Simulation summary

LaPt$_3$Sb(100) slab in I4mm, tetragonal, 12.5 Å slab by r2SCAN+D3(BJ) -> surface energy γ 1.41 J m-2